Calculated properties

- rhombohedral YCoF6 (space group R-3, #148), in the unit cell of InCoF6: rMS-RPBEl (remark: doubtful: the average over energy may be far from the value at the Fermi level itself, and can even change the other way) density of states within about 0.2 eV of the Fermi level 0.669 states/eV per atom
- orthorhombic Sc2ZrNiCu2Al3 (space group Amm2, #38), +2.25% biaxial strain parallel to (100): hybrid DFT (HSE06) density of states within about 0.2 eV of the Fermi level 0.362 states/eV per atom, mean in-plane stress, positive in tension 2.810 GPa
- monoclinic Ti2WAl2 (space group C2/m, #12), +2.4% biaxial strain in (001), no Poisson relaxation: HSEsol density of states within about 0.2 eV of the Fermi level 0.450 states/eV per atom, energy relative to the unstrained cell 18.82 meV/atom, mean in-plane stress, positive in tension 7.597 GPa
- rhombohedral Ca2RhPt3 (space group R-3m, #166): DFT (PBEsol) density of states within about 0.2 eV of the Fermi level 0.403 states/eV per atom, shear modulus (Hill average) 72.33 GPa, Young's modulus (Hill average) 187.2 GPa, elastic constant C11 260.0 GPa, elastic constant C12 103.2 GPa, elastic constant C13 94.00 GPa
- tetragonal Pb2VO4 (space group I4/mmm, #139): DFT (PBEsol) density of states within about 0.2 eV of the Fermi level 0.323 states/eV per atom, spin polarisation near the Fermi level 86.60 %, largest spin moment on one atom 0.775 μB
- orthorhombic NbFe2B4 (space group Immm, #71): DFT (PBEsol) density of states within about 0.2 eV of the Fermi level 0.613 states/eV per atom, spin polarisation near the Fermi level -60.54 %, largest spin moment on one atom 1.001 μB
- rhombohedral NaZn4As3 (space group R-3m, #166), +1.6% [11-20] uniaxial strain: WC density of states within about 0.2 eV of the Fermi level 0.026 states/eV per atom
- tetragonal TiNbMo6 (space group P4/mmm, #123), applied [110]–[001] shear of +3%: DFT (LDA) density of states within about 0.2 eV of the Fermi level 0.614 states/eV per atom
- tetragonal Cr2B (space group I4/mcm, #140), -1% biaxial strain parallel to (001): DFT (r2SCAN) density of states within about 0.2 eV of the Fermi level 0.725 states/eV per atom, energy relative to the unstrained cell 3.438 meV/atom, mean in-plane stress, positive in tension -6.049 GPa
- rhombohedral Ta7V (space group R-3m, #166): DFT (PBEsol) density of states within about 0.2 eV of the Fermi level 1.376 states/eV per atom
- tetragonal Sc3Au4 (space group I4/mmm, #139): DFT (r2SCAN) density of states within about 0.2 eV of the Fermi level 0.787 states/eV per atom, shear modulus (Hill average) 42.36 GPa, Young's modulus (Hill average) 112.1 GPa, elastic constant C11 142.0 GPa, elastic constant C12 97.22 GPa, elastic constant C13 76.64 GPa
- cubic VCd3 (space group Pm-3m, #221): SCAN (remark: not the ground state) density of states within about 0.2 eV of the Fermi level 0.635 states/eV per atom, mean Fermi velocity 5.007 10⁵ m/s, spin polarisation near the Fermi level 24.80 %, largest spin moment on one atom 2.731 μB
- orthorhombic NbCu3Al (space group Cmcm, #63), -0.75% [001] uniaxial strain: DFT (PBEsol) density of states within about 0.2 eV of the Fermi level 0.463 states/eV per atom, energy relative to the unstrained cell 0.168 meV/atom, uniaxial stress, positive in tension -0.670 GPa
- EuPtGe3 (space group I4mm), +2.25% shear strain between [100] and [001]: DFT (r2SCAN) density of states within about 0.2 eV of the Fermi level 0.565 states/eV per atom, spin polarisation near the Fermi level 46.09 %, largest spin moment on one atom 6.469 μB
- monoclinic Ca2La2Pd2CuAg (space group Cm, #8), under 1.5 GPa pressure: rev-vdW-DF2 density of states within about 0.2 eV of the Fermi level 0.679 states/eV per atom
- trigonal NbSSe (space group P3m1, #156): MGGAC density of states within about 0.2 eV of the Fermi level 0.945 states/eV per atom
- cubic Li3Sn (space group Fm-3m, #225): hybrid DFT (HSE06) density of states within about 0.2 eV of the Fermi level 0.267 states/eV per atom, mean Fermi velocity 9.876 10⁵ m/s
- cubic Co7Al (space group Fm-3m, #225), +2.25% biaxial strain in (001), no Poisson relaxation: DFT (r2SCAN) density of states within about 0.2 eV of the Fermi level 0.655 states/eV per atom, spin polarisation near the Fermi level -61.41 %, largest spin moment on one atom 1.929 μB
- hexagonal CuAl (space group P-6m2, #187): N12 (remark: doubtful: it relaxed to a cell whose proportions differ from the given one's by over 8%) density of states within about 0.2 eV of the Fermi level 0.227 states/eV per atom, mean Fermi velocity 12.86 10⁵ m/s, energy relative to the Cmcm structure 215.7 meV/atom
- tetragonal Pt5AgSe (space group P4/mmm, #123): SG4 density of states within about 0.2 eV of the Fermi level 0.572 states/eV per atom
- tetragonal TiVO4 (space group I-4m2, #119): MS0 density of states within about 0.2 eV of the Fermi level 0.563 states/eV per atom, spin polarisation near the Fermi level 100 %, largest spin moment on one atom 1.080 μB
- 2H-NbS2: GFN1-xTB (tight binding) (remark: doubtful: it relaxed to a cell whose proportions differ from the given one's by over 8%) density of states within about 0.2 eV of the Fermi level 1.386 states/eV per atom
- hexagonal CaMnPH (space group P63mc, #186): DFT (r2SCAN) (remark: not the ground state) density of states within about 0.2 eV of the Fermi level 0.382 states/eV per atom, spin polarisation near the Fermi level -48.48 %, largest spin moment on one atom 3.136 μB
- Cu2SnTe3 (space group Imm2), at 2 GPa: r²SCAN+rVV10+SOC density of states within about 0.2 eV of the Fermi level 0.079 states/eV per atom